Computed values

r2SCAN ΔSCF on r2SCAN+rVV10 geometries run on adsorbate-free Cu(111), surface Cu atom (bonded to 9 Cu, and to C of the adsorbate; level with the adsorbate-free surface's top heavy atom; one of 3 alike) beside reacted (3-dimethylaminopropyl)dimethylindium (split into C6H15InN (on Cu) and CH3 (on Cu)), 1.14 nm⁻² coverage (remark: its lab check passed, but had no case like this; other products may be lower) finished: core-level Cu 2p3/2 binding energy (from the Fermi level, calibrated to one measured line) = 932.65 eV, core-level Cu 2p3/2 binding-energy shift (relative to the substrate's own line) = -0.16 eV, initial-state part of the Cu 2p3/2 shift (relative to the substrate's own line) = -0.14 eV, final-state (screening) part of the Cu 2p3/2 shift (relative to the substrate's own line) = -0.02 eV